DFT-LDA predicts that HfPd$_2$In in Fm$\bar{3}$m has a bulk modulus of 179 GPa.

GGA-PBE predicts that rock-salt strontium sulfide in Fm$\bar{3}$m has a Hill-averaged shear modulus G$_H$ of 32.38 GPa, a Young's modulus (Voigt–Reuss–Hill average) of 79.48 GPa, a C$_{11}$ of 108.2 GPa, a C$_{12}$ of 18.85 GPa and a C$_{44}$ of 26.05 GPa.